Simulation summary

| formula | case | functional | remark | result |
|---|---|---|---|---|
| gaseous CoCp(CO)(OH2)⁻ | doublet, in loosely held pieces, anion of: aqua(carbonyl)(cyclopentadienyl)cobalt | ωB97X-D3(BJ) | - | shortest Co–C distance 1.686 Å |
| 4H-SiC | Sc dopant on a C site (Sc_C), 4H, h-site C, charge +3, 2 unpaired electrons, Sc off-site, interstitial-plus-vacancy-like, no free-carrier scattering, 1×10²⁰ cm⁻³ | r2SCAN + T-matrix and Boltzmann transport | this method missed its lab check on dopants that give free carriers; the defect's scattering is probably a little low; leaves out scattering by the defect's spin or reorientation | κL (⊥ c, 300 K) 146 W/m-K; κph(300 K) along c 132 W/m-K |